First-principles data

| Compound | System | Functional | Remark | O 1s binding energy shift without final-state effects, relative to the O average in the defect-free film [eV] | O 1s BE shift (initial state only, same atom, defective minus pristine) [eV] |
|---|---|---|---|---|---|
| a-InGaZnO4 (low density, 5.53 g/cc) | O atom (bonded to 4 Zn; 2.97 Å from the defect) at an O vacancy (charge +2; the missing O was bonded to 1 In, 1 Ga and 2 Zn; nearest metals Ga at 2.4 Å, In at 2.5 Å, Zn at 2.5 Å, Zn at 2.8 Å and Ga at 3.2 Å) | r2SCAN meta-GGA | not checked against measurements; a learned potential made the glass; without the cell's charged background, about 0.2 eV higher per unit of positive charge; with the core hole its sign may differ | -0.39 | 0.36 |
| amorphous GaZnO_x (Ga/Zn = 5/1) | O atom (bonded to 3 Ga; 2.73 Å from the defect) at an O vacancy holding one H (charge -1; as H on metal; the missing O was bonded to 2 Ga and 2 Zn; nearest metals Ga at 1.4 Å, Ga at 1.7 Å, Ga at 2.1 Å, Ga at 3.0 Å and Ga at 3.6 Å) | r2SCAN meta-GGA | not checked against measurements; a learned potential made the glass; metals trap two of the electrons, and in HSE06 such forms are almost never as stable as charge +1; without the cell's charged background, about 0.2 eV higher per unit of positive charge; with the core hole its sign may differ | -0.10 | 0.10 |
| amorphous In-Ga-Zn oxide (In:Ga:Zn = 4:2:3) | O atom (bonded to 1 In, 1 Ga and 1 Zn; 3.33 Å from the defect) at an O vacancy (charge +2; the missing O was bonded to 1 In, 1 Ga and 1 Zn; nearest metals Zn at 2.0 Å, Ga at 2.5 Å, In at 2.5 Å, Zn at 3.2 Å and Ga at 3.6 Å) | r2SCAN meta-GGA | not checked against measurements; a learned potential made the glass; without the cell's charged background, about 0.2 eV higher per unit of positive charge; with the core hole its sign may differ | 0.13 | 0.41 |
| amorphous InGaO_x (In/Ga = 1/1) | O atom (bonded to 1 In and 2 Ga; 3.20 Å from the defect) at an O vacancy holding two H (charge 0; as two H on metals; the missing O was bonded to 1 In and 2 Ga; nearest metals Ga at 1.9 Å, Ga at 2.0 Å, In at 2.2 Å, In at 3.2 Å and Ga at 3.2 Å) | r2SCAN meta-GGA | not checked against measurements; a learned potential made the glass; with the core hole its sign may differ | -0.63 | -0.02 |
| amorphous InZnO_x (In/Zn = 1/5) | O atom (bonded to 4 Zn; 2.78 Å from the defect) at interstitial H (charge +1; as a hydroxyl; nearest metals Zn at 2.4 Å, Zn at 2.4 Å, Zn at 2.4 Å, Zn at 2.5 Å and Zn at 2.5 Å) | r2SCAN meta-GGA | not checked against measurements; a learned potential made the glass; without the cell's charged background, about 0.2 eV higher per unit of positive charge; with the core hole its sign may differ | -0.10 | -0.11 |
| a-In–Ga–Zn–O with cation ratio In:Ga:Zn = 1:3:6 | O atom (bonded to 1 In, 1 Ga and 1 Zn; 3.25 Å from the defect) at interstitial H (charge -1; as H on metal; nearest metals Zn at 1.7 Å, Zn at 1.7 Å, Ga at 2.6 Å, Zn at 2.7 Å and Ga at 3.0 Å) | r2SCAN meta-GGA | not checked against measurements; a learned potential made the glass; usually not the lowest form at this charge; without the cell's charged background, about 0.2 eV higher per unit of positive charge; with the core hole its sign may differ | -0.25 | -0.04 |
| amorphous In-Ga-Zn oxide (In:Ga:Zn = 2:2:1) | O atom (bonded to 2 In, 1 Ga and 1 Zn; 3.24 Å from the defect) at interstitial H (charge +1; as a hydroxyl; nearest metals Ga at 2.3 Å, Zn at 2.5 Å, Zn at 2.9 Å, In at 3.0 Å and In at 3.1 Å) | r2SCAN meta-GGA | not checked against measurements; a learned potential made the glass; without the cell's charged background, about 0.2 eV higher per unit of positive charge; with the core hole its sign may differ | 0.40 | 0.05 |
| amorphous In-Ga-Zn oxide (In:Ga:Zn = 1:2:1) | O atom (bonded to 1 In, 1 Ga and 1 Zn; 3.91 Å from the defect) at an O vacancy holding one H (charge -1; as H on metal; the missing O was bonded to 1 In and 2 Ga; nearest metals In at 1.6 Å, Ga at 1.7 Å, Ga at 2.0 Å, Zn at 3.4 Å and In at 3.8 Å) | r2SCAN meta-GGA | not checked against measurements; a learned potential made the glass; metals trap two of the electrons, and in HSE06 such forms are almost never as stable as charge +1; without the cell's charged background, about 0.2 eV higher per unit of positive charge; with the core hole its sign may differ | -0.20 | -0.13 |
| a-In–Ga–Zn–O with cation ratio In:Ga:Zn = 2:1:1 | O atom (bonded to 2 In, 1 Ga and 1 Zn; 2.76 Å from the defect) at interstitial H (charge -1; as a hydroxyl; nearest metals In at 2.5 Å, Zn at 2.5 Å, In at 2.6 Å, In at 2.6 Å and Zn at 2.7 Å) | r2SCAN meta-GGA | not checked against measurements; a learned potential made the glass; metals trap two of the electrons, and in HSE06 such forms are almost never as stable as charge +1; without the cell's charged background, about 0.2 eV higher per unit of positive charge; with the core hole its sign may differ | 0.30 | -0.54 |
| amorphous In-Ga oxide (In:Ga = 1:2) | O atom (bonded to 2 In and 1 Ga; 3.06 Å from the defect) at interstitial H (charge -1; as H on metal; nearest metals Ga at 1.5 Å, Ga at 2.2 Å, Ga at 2.8 Å, Ga at 3.1 Å and Ga at 3.7 Å) | r2SCAN meta-GGA | not checked against measurements; a learned potential made the glass; usually not the lowest form at this charge; includes a lasting rearrangement of the glass; without the cell's charged background, about 0.2 eV higher per unit of positive charge; with the core hole its sign may differ | -0.77 | -0.48 |
| amorphous In-Ga-Zn oxide (In:Ga:Zn = 2:1:2) | O atom (bonded to 1 In and 2 Zn; to 2 In and 1 Zn without the defect; 3.25 Å from the defect) at an O vacancy holding one H (charge -1; as H on metal; the missing O was bonded to 1 In, 1 Ga and 2 Zn; nearest metals Ga at 1.5 Å, In at 1.9 Å, Zn at 2.2 Å, In at 3.0 Å and In at 3.6 Å) | r2SCAN meta-GGA | not checked against measurements; a learned potential made the glass; metals trap two of the electrons, and in HSE06 such forms are almost never as stable as charge +1; without the cell's charged background, about 0.2 eV higher per unit of positive charge; with the core hole its sign may differ | -0.27 | -0.27 |
| amorphous Ga2O3 | O atom (bonded to 4 Ga; 3.70 Å from the defect) at interstitial H (charge +1; as a hydroxyl; nearest metals Ga at 2.4 Å, Ga at 2.6 Å, Ga at 2.6 Å, Ga at 3.1 Å and Ga at 3.4 Å) | r2SCAN meta-GGA | not checked against measurements; a learned potential made the glass; includes a lasting rearrangement of the glass; without the cell's charged background, about 0.2 eV higher per unit of positive charge; with the core hole its sign may differ | 0.15 | 0.02 |